Calculated properties

With ωB97M-V//ωB97X-D3(BJ), we obtain for the gas-phase dissociative electron attachment e⁻ + C2HF3 → C2F3⁻ + H (parent molecule: trifluoroethylene) (remark: not checked against measurements) a 0 K thermochemical threshold energy of 2.62 eV.

Calculations on anatase-phase TiO2 with 1 Ti replaced by Ba and 2 O replaced by F in a cell of 16 formula units (minimum-energy configuration among those examined, no residual stress, sp. gr. P-4m2, anatase parent-cell axes (a ≤ b), monodomain at constant strain and 0 K) with DFT (PBEsol) (remark: the same calculation in r2SCAN+rVV10 missed its lab check) yield an orientationally averaged static dielectric constant of 44.6, a static dielectric tensor component ε_aa of 53.0, a static dielectric tensor component ε_bb of 53.0 and a static permittivity ε_c of 27.8.

Calculations on an O atom (bonded to 1 In and 3 Zn at 1.91 to 2.18 Å) (the lower in coupling of 2 such) in amorphous In-Zn mixed oxide with a molar In-to-Zn ratio of 1:2 (no defects, quench #1) with r2SCAN with semicore states (remark: such values missed their lab check; a learned potential made the glass; the sign means little, as η is near 1) yield a ¹⁷O NMR quadrupolar coupling parameter C_Q of 1.41 MHz.

Calculations on [Ru(C3H2O4)2(H2O)2]− in water (octahedral, doublet, ligand bound by 4 carboxyl O; ligand, in any protonation state: malonate) with ωB97M-V/SMD//B3LYP-D4 with 12 explicit outer waters yield a summed IAO partial charge of the outer waters of -0.07 e.

Calculations on electron-impact cracking of AlH(NiPr2) gas to Al(NiPr2)⁺ + H + 2e⁻ with ωB97M-V//ωB97X-D3(BJ) (remark: not checked against measurements) yield a 0 K thermochemical threshold energy of 9.07 eV.

Calculations on the second intermediate in the aqueous cleavage of the Si-O bond of SiH3-OSiH3 (a cluster model of hydrogen silsesquioxane) by HF with H3O⁺ (3 further explicit waters, etchant at 1 mol/L, its parts already together, associative path; at this point: adduct) with ωB97M-V/SMD//B3LYP-D4 yield a Wiberg index of the scissile Si–O bond to the leaving group of 0.20, an intrinsic atomic orbital (IAO) charge on the Si center of 1.04 e, an IAO charge on the leaving O of -0.87 e and a Si-F Wiberg bond order (new bond) of 0.51.

With harmonic transition-state theory on RPBE//rev-vdW-DF2, we obtain for the reaction Ir(EtCp)* + O* → Ir(cyclo[C(CHCH3)CHCHCHCH])* + OH* on Ir(211) a common logarithm of the rate constant of the forward reaction in s⁻¹ per site, at 200 °C and unit coverages of 3.3, a common logarithm of the rate constant of the forward reaction in s⁻¹ per site, at 300 °C and unit coverages of 5.1, a common logarithm of the rate constant of the forward reaction in s⁻¹ per site, at 400 °C and unit coverages of 6.4 and a log10 of the reverse rate constant in s⁻¹ at 300 °C, per site at unit coverages of 1.5.

With r2SCAN+rVV10//rev-vdW-DF2, we obtain for the surface reaction SiI4_ads → SiI3_ads + I_ads on CoSi(100), Co/Si termination (remark: the same calculation in rev-vdW-DF2 missed its lab check; an adsorbate has partly split; the slab's lower magnetic state isn't used; further bonds break past the saddle) an activation energy from the adsorbed reactant of 0.03 eV.

With DFT (LDA), we obtain for sphalerite-type Al0.75Sc0.25N with B occupying 4.17% of the cation sublattice (σ = 0, single SQS configuration, Al34Sc12B2N48) (remark: not checked against measurements) a lattice constant a of 4.427 Å.

With a collision-limit estimate on CCSD(T)//PBE0-D3(BJ), we obtain for the gas-phase reaction Ir(MeCp)(chd) → Ir(chd) + MeCp (chd: 1,3-cyclohexadiene) (remark: not checked against measurements) an upper bound on log10(k∞/s⁻¹) at 200 °C of -36.7, an upper bound on log10(k∞/s⁻¹) at 300 °C of -26.6 and an upper bound on log10(k∞/s⁻¹) at 400 °C of -19.5.

Calculations on a Ge-on-W substitution (Ge(W)) in WSi2 (tungsten disilicide) in No. 139 with PBEsol + defect scattering theory (remark: not checked against measurements; only the initial slope, as a whole at.% may add far less; may not be converged with the cell's size) yield an isotropic average of the dilute-limit defect resistivity per at.% of 122 μΩ cm per at.%.

With HSE06 on r2SCAN+rVV10 geometries, we obtain for the antipolar Pbca phase of HfO2 with 6.25% Ti substitution on the cation sublattice (in-plane cell vectors of the polar phase's (111) plane scaled by -1% biaxial strain, own orientation of lowest energy, one special quasi-random Hf30Ti2O64 cell) (remark: not checked against measurements) a computed band gap E_g (counting any defect levels) of 4.75 eV.

Calculations on a B interstitial (B(i)) in alpha-silicon nitride with DD-RSH-CAM (remark: a lower state may be missing; a charge may not be stable; a further charge may be stable; the carriers may be the host's own; this method missed its lab check) yield a lowest thermodynamically stable charge state of -5 e.

With HSE06 (partly with r2SCAN force constants) + T-matrix and Boltzmann transport, we obtain for a Co-on-Al substitution (Co(Al)) in zinc-blende aluminum arsenide in No. 216 (defect density 1e20 cm-3, -1 charge state, 3 unpaired spins, electron-phonon scattering not included) (remark: the same calculation in r2SCAN missed its lab check on dopants that give free carriers; the defect's scattering is probably a little low; leaves out scattering by the defect's spin or reorientation) a mean phonon-defect scattering rate at 0.5 THz (force-constant perturbation only) of 0.0062 ns⁻¹, a mean phonon-defect scattering rate at 1 THz (force-constant perturbation only) of 0.11 ns⁻¹, a mean phonon-defect scattering rate at 1.5 THz (force-constant perturbation only) of 0.60 ns⁻¹, a mean phonon-defect scattering rate at 2 THz (force-constant perturbation only) of 2.5 ns⁻¹, a mean phonon-defect scattering rate at 3 THz (force-constant perturbation only) of 13 ns⁻¹ and a mean phonon-defect scattering rate at 4 THz (force-constant perturbation only) of 13 ns⁻¹.

Calculations on gaseous Zr(GeH3)Cl3⁻ (doublet, anion of: trichloro(germyl)zirconium) with ωB97X-D3(BJ) yield a R_Zr–Ge of 2.732 Å, a shortest Zr–Cl bond length (central atom to ligand) of 2.409 Å, a maximum Zr–Cl distance (central atom to ligand) of 2.425 Å, a smallest angle subtended at zirconium by two bonded chlorine atoms of 107 °, a maximum Cl–Zr–Cl valence angle of 129 ° and a smallest Cl–Zr–Ge bond angle of 98 °.

With r2SCAN + Boltzmann transport with a constant mean free path, we obtain for LiPdAl2 in Fm-3m (r2SCAN structure) (remark: this method missed its lab check) an apparent charge-carrier density from the modulus of the mean Hall constant at 295 K of 2.70 ×10²² cm⁻³ and a ratio of Hall mobility to mean free path (in nm) at 295 K of 2.14 cm²/(V s).

Calculations on Na adatom on free-standing graphene with a H-passivated six-atom pore (one ring missing), one H on each of the 6 rim atoms with HSE06+rVV10 on r2SCAN+rVV10 geometries (remark: the same calculation in r2SCAN+rVV10 missed its lab check) yield an E_ads at the most favorable site, referenced to the isolated atom, positive for binding of 0.62 eV, a transition-state energy relative to the isolated atom, for passage through the sheet of 0.59 eV, a relative energy of the deepest site (zero: adatom on pristine sheet) of 0.18 eV and an energy at the through-sheet saddle point with respect to an adatom on the defect-free sheet of 1.38 eV.

With rev-vdW-DF2//r2SCAN+rVV10, we obtain for EtNH2 adsorbed on hydroxylated α-Al2O3(0001), with 15.3 bridging OH per nm² (molecular adsorbate, areal density 0.73 nm⁻²) (remark: not checked against measurements) an energy of adsorption, negative when adsorption is favorable of -0.59 eV.

Calculations on the reaction CH3Cl* → CH3* + Cl* on Si-terminated ZrSi2(021) (axes c < a < b) with optB88-vdW//rev-vdW-DF2 (remark: the same calculation in rev-vdW-DF2 missed its lab check) yield an activation energy from the adsorbed reactant of 0.44 eV and an E_TS − E(gas-phase reactant) of -0.06 eV.

With r2SCAN+rVV10, we obtain for the reaction O-H* + Zr(NEtMe)4 → O-Zr(NEtMe)3* + HNEtMe (first ligand exchange) on hydroxylated m-ZrO2(001) with 7.5 bridging OH groups per nm² (1.07 nm² surface cell) a formed Zr-O bond length in the final state (FS) of 1.96 Å.

Calculations on a single copper adatom on Co(0001) whose surface layer is a quarter Mg with r2SCAN+rVV10 (remark: this method missed its lab check on metal adatoms; the added element's arrangement is assumed) yield a ΔE_ads from the free atom (negative = exothermic) of -3.637 eV.

With PBEsol on rescaled r2SCAN geometries, we obtain for a free-standing 3.93 nm thick (100) film of Cu in Fm-3m (22 atomic layers, 300 K, current along [001]) (remark: not checked against measurements) a ballistic conductance per unit width G/W of 55.5 G₀/nm, a ballistic conductance normalised to cross-sectional area of 1.10 ×10¹⁵ S/m², a ballistic conductance per unit area relative to bulk of 0.981 and a CRTA conductivity divided by the bulk value at identical τ of 0.958.

Calculations on oxygen-vacancy–nitrogen complex near the interface of an amorphous Al2O3 film on amorphous InGa3Zn2O8 (in the amorphous InGa3Zn2O8, 4.9 Å away from interface 1) with hybrid DFT (HSE06) (remark: one site in one model) yield a net spin magnetic moment in charge state 0 of 1 μB, a shortest interatomic distance from the N atom to a bonded neighbour, Ga, charge state 0 of 1.925 Å, an atomic charge of N in the intrinsic atomic orbital basis, charge state 0 of -0.80 e and a Hirshfeld spin moment of the N atom carrying the most spin, charge state 0 of 0.78 μB.

Calculations on gaseous Ga(C7H11N2)(Me)2 (C7H11N2 has SMILES CN(C)Cc1ccc[n-]1) (from the crystal with space group P21/c, 4 formula units per primitive cell, hypothetical packing copied from the Al analogue) with rev-vdW-DF2 yield a permanent electric dipole moment (μ) of 4.58 D, a mean Ga–N bond distance of 2.061 Å and a mean Ga–C bond distance of 1.973 Å.